Computed values

According to r2SCAN, N(O)–Cu(i) in monoclinic HfO2 (#14) (remark: the host may rearrange around N_O–Cu_i(-2)) has a metastable (-1/-2) CTL above the VBM of 4.07 eV.

According to PBE0, Si on Zr's site next to Ta on Zr's site in monoclinic ZrO2 (P21/c) has a metastable (+1/0) CTL above the VBM of 5.12 eV and a metastable (0/-1) CTL above the VBM of 5.06 eV.

At the HSE06 level, Si on Hf's site next to interstitial O in HfZrO4 (Pc) (an ordered alloy) shows a metastable (+2/+1) CTL above the VBM of 1.29 eV, a metastable (+2/+1) CTL below the CBM of 4.30 eV, a metastable (+1/0) CTL above the VBM of 1.22 eV, a metastable (+1/0) CTL below the CBM of 4.36 eV, a metastable (0/-1) CTL above the VBM of 2.95 eV and a metastable (0/-1) CTL below the CBM of 2.64 eV.